{"compound": "Si (elemental silicon)", "system": "vanadium at a substitutional site, charge -1, spin 1, about Td symmetry, nucleus: Si with 4 Si at 2.35 to 2.36 Å, 5.95 Å from the atom with the most spin, mean of 12 alike", "method": "DD-PBE0 on HSE06 geometries", "remark": "the isotropic part lacks core polarization", "Fermi-contact hyperfine coupling a for silicon-29 [MHz]": 1.65, "anisotropic ²⁹Si hyperfine constant b (A∥ = a + 2b) [MHz]": 0.12}
{"compound": "alpha-quartz silicon(IV) oxide", "system": "interstitial carbon (Cᵢ), charge -1, spin 1/2, about C1 symmetry, nucleus: Si with 5 O at 1.64 to 1.84 Å, 3.01 Å from the atom with the most spin", "method": "PBEsol on HSE06 geometries", "remark": "the isotropic part lacks core polarization", "Fermi-contact hyperfine coupling a for silicon-29 [MHz]": -41.0, "anisotropic ²⁹Si hyperfine constant b (A∥ = a + 2b) [MHz]": -3.42}